rhombohedral VSr3PO8 [R3m], at p = 5 GPa; vdW-DF-cx; volume: 12.7 Å³/atom
Ru [Cmcm]; PBEsol; density of states within about 0.4 eV of the Fermi level: 0.799 states/eV per atom
CuAl [Pm]; HSE06; computed band gap: 0.00 eV [experimental value: CuAl (C2/m): band gap = 0 eV (metallic, no gap)]
L12 Rh3Ta, ε_[110] = -3.6%, uniaxial; LDA (remark: without LO-TO splitting); highest zone-center phonon: 279 cm-1
orthorhombic ordered Ba0.5Ca0.5Si2 [C222_1]; PBEsol; formation energy: -0.40 eV/atom
monoclinic In4Y3LaS12 [Pm]; r²SCAN (remark: doubtful: the cell and its end members may not have kept one structure); energy of mixing from YInS3 and LaInS3 in the Pnma structure: 2.867 meV/atom
rhombohedral Al2CuLiO4 [R-3m], 1/1 SL; PBEsol; formation energy: -2.38 eV/atom
trigonal PtSeTe [P-3m1], ε_[1-100] = -1.5%, uniaxial; HSE06+D3(BJ); volume: 20.8 Å³/atom